First-principles data

According to r²SCAN+U, CaBi2MnO6 (space group R3) has an energy above hull of 68 meV/atom, a density of 7.54 g/cm³ and a formation energy with spin-orbit coupling of -1.808 eV/atom.